Computed values

InTe-I; r2SCAN; mass per unit volume: 6.04 g/cc; atomization energy per atom: 2.72 eV/atom [measured: density 6.29 g/cm³ (298 K)]
rhombohedral Hf$_{2}$Fe$_{3}$Co (R$\bar{3}$m); r2SCAN; mass per unit volume: 11.26 g/cc; decomposition energy (negative if stable): 23 meV atom⁻¹; atomization energy per atom: 5.50 eV/atom; electronic DOS g(E$_{F}$): 0.53 per eV per atom
monoclinic Mg$_{3}$TeSe$_{2}$ (Cc); r2SCAN+rVV10; mass per unit volume: 3.51 g/cc; decomposition energy (negative if stable): 27 meV atom⁻¹; atomization energy per atom: 3.52 eV/atom
rhombohedral TaVW$_{5}$Re (R3m); r2SCAN; mass per unit volume: 17.77 g/cc; atomization energy per atom: 7.62 eV/atom; electronic DOS g(E$_{F}$): 0.316 per eV per atom
rhombohedral Pd$_{3}$GeO$_{8}$ (R$\bar{3}$m); r2SCAN; mass per unit volume: 5.76 g/cc; decomposition energy (negative if stable): 45 meV atom⁻¹; atomization energy per atom: 3.99 eV/atom
monoclinic GdAu$_{3}$O$_{6}$ (C2/m); r2SCAN; mass per unit volume: 9.84 g/cc; atomization energy per atom: 4.22 eV/atom
monoclinic CuB₃SeS₃ (C2/m); r2SCAN; mass per unit volume: 3.75 g/cc; atomization energy per atom: 4.58 eV/atom
In3GeO6 (Cmc21); r2SCAN; mass per unit volume: 6.58 g/cc; decomposition energy (negative if stable): 131 meV atom⁻¹; atomization energy per atom: 4.48 eV/atom; electronic DOS g(E$_{F}$): 0.10 per eV per atom
tetragonal CoZn (I4$_{1}$/amd); r2SCAN; mass per unit volume: 8.51 g/cc; atomization energy per atom: 3.05 eV/atom; electronic DOS g(E$_{F}$): 0.767 per eV per atom
cubic Mn$_{5}$Ni$_{2}$Bi$_{4}$ (F$\bar{4}$3m); r2SCAN; mass per unit volume: 9.12 g/cc; decomposition energy (negative if stable): 54 meV atom⁻¹; atomization energy per atom: 3.22 eV/atom; electronic DOS g(E$_{F}$): 0.30 per eV per atom
RbNa2PO4 (Pna21); r2SCAN; mass per unit volume: 3.27 g/cc; decomposition energy (negative if stable): -6 meV atom⁻¹; atomization energy per atom: 4.58 eV/atom
MgTi2O4 (R3m); r2SCAN; mass per unit volume: 4.01 g/cc; decomposition energy (negative if stable): 20 meV atom⁻¹; atomization energy per atom: 6.30 eV/atom; electronic DOS g(E$_{F}$): 0.33 per eV per atom [measured: MgTi2O4 (spinel, Fd-3m): density 4.05 g/cm³ (pycnometry)]
tetragonal FeCo$_{3}$ (P4/mmm); r2SCAN; mass per unit volume: 8.63 g/cc; decomposition energy (negative if stable): 15 meV atom⁻¹; atomization energy per atom: 4.81 eV/atom; electronic DOS g(E$_{F}$): 0.85 per eV per atom
tetragonal Ca$_{2}$Y (I4/mmm); PBEsol; mass per unit volume: 2.55 g/cc; decomposition energy (negative if stable): 111 meV atom⁻¹; electronic DOS g(E$_{F}$): 1.60 per eV per atom
tetragonal Li$_{2}$CuIn$_{2}$AlTe$_{6}$ (I$\bar{4}$2d); r2SCAN; mass per unit volume: 4.90 g/cc; decomposition energy (negative if stable): 13 meV atom⁻¹; atomization energy per atom: 3.08 eV/atom
trigonal BaSe$_{2}$ (P3$_{1}$21); r2SCAN+rVV10; mass per unit volume: 4.86 g/cc; decomposition energy (negative if stable): 64 meV atom⁻¹; atomization energy per atom: 4.12 eV/atom [measured: BaSe2 (ThC2 type, C2/c): density 4.94 g/cm³ (X-ray diffraction)]
MgZrSb (P4/nmm); r2SCAN; mass per unit volume: 5.65 g/cc; decomposition energy (negative if stable): -39 meV atom⁻¹; atomization energy per atom: 3.94 eV/atom; electronic DOS g(E$_{F}$): 0.23 per eV per atom
hexagonal TiRuSi (P$\bar{6}$2m); PBEsol; mass per unit volume: 7.02 g/cc; decomposition energy (negative if stable): 35 meV atom⁻¹; electronic DOS g(E$_{F}$): 0.61 per eV per atom
hexagonal Nb$_{2}$GaN (P6$_{3}$/mmc); r2SCAN; mass per unit volume: 8.00 g/cc; atomization energy per atom: 5.81 eV/atom; electronic DOS g(E$_{F}$): 0.366 per eV per atom
hexagonal TiTa$_{4}$N$_{6}$ (P6$_{3}$22); PBEsol; mass per unit volume: 12.13 g/cc; decomposition energy (negative if stable): -22 meV atom⁻¹; electronic DOS g(E$_{F}$): 0.08 per eV per atom
orthorhombic SrMgZn$_{2}$O$_{4}$ (Pmn2$_{1}$); r2SCAN; mass per unit volume: 4.67 g/cc; decomposition energy (negative if stable): 84 meV atom⁻¹; atomization energy per atom: 4.46 eV/atom
cubic Pt$_{3}$SnS (Pm$\bar{3}$m); r2SCAN; mass per unit volume: 12.74 g/cc; decomposition energy (negative if stable): 683 meV atom⁻¹; atomization energy per atom: 4.46 eV/atom; electronic DOS g(E$_{F}$): 0.12 per eV per atom
triclinic Cu$_{3}$NiSiS$_{5}$ (P1); r2SCAN; mass per unit volume: 4.21 g/cc; decomposition energy (negative if stable): 26 meV atom⁻¹; atomization energy per atom: 4.07 eV/atom; electronic DOS g(E$_{F}$): 0.31 per eV per atom
trigonal NiPtSe$_{2}$Br$_{2}$ (P$\bar{3}$m1); r2SCAN+rVV10; mass per unit volume: 6.88 g/cc; decomposition energy (negative if stable): 9 meV atom⁻¹; atomization energy per atom: 3.79 eV/atom
trigonal Y$_{7}$In$_{2}$CN$_{4}$ (P$\bar{3}$m1); r2SCAN; mass per unit volume: 5.81 g/cc; decomposition energy (negative if stable): 57 meV atom⁻¹; atomization energy per atom: 5.65 eV/atom; electronic DOS g(E$_{F}$): 0.18 per eV per atom
Zn4B6O13 (I-43m); r2SCAN; mass per unit volume: 4.27 g/cc; decomposition energy (negative if stable): -39 meV atom⁻¹; atomization energy per atom: 5.78 eV/atom
tetragonal TlCuCdS$_{2}$ (I$\bar{4}$m2); r2SCAN; mass per unit volume: 6.60 g/cc; decomposition energy (negative if stable): 117 meV atom⁻¹; atomization energy per atom: 3.01 eV/atom
monoclinic Zn$_{3}$FeB$_{6}$O$_{13}$ (Cm); r2SCAN+U; mass per unit volume: 4.16 g/cc; decomposition energy (negative if stable): 0 meV atom⁻¹
orthorhombic RuSi (Pnma); r2SCAN; mass per unit volume: 7.99 g/cc; decomposition energy (negative if stable): 83 meV atom⁻¹; atomization energy per atom: 6.06 eV/atom; electronic DOS g(E$_{F}$): 0.64 per eV per atom [measured: RuSi (FeSi type, P213): density 8.25 g/cm³]
tetragonal TaOBr$_{3}$ (P4$_{2}$/mnm); r2SCAN; mass per unit volume: 5.24 g/cc; decomposition energy (negative if stable): -13 meV atom⁻¹; atomization energy per atom: 4.62 eV/atom
tetragonal KAu$_{8}$Ga$_{14}$ (I4/mmm); r2SCAN+rVV10; mass per unit volume: 9.68 g/cc; decomposition energy (negative if stable): 13 meV atom⁻¹; atomization energy per atom: 3.44 eV/atom; electronic DOS g(E$_{F}$): 0.30 per eV per atom
tetragonal MnO (I$\bar{4}$m2); r2SCAN; mass per unit volume: 4.61 g/cc; decomposition energy (negative if stable): -91 meV atom⁻¹; atomization energy per atom: 4.94 eV/atom [measured: MnO (rock-salt, Fm-3m): cohesive energy 4.75 eV per atom; MnO (rocksalt, Fm-3m): density 5.45 g/cm³]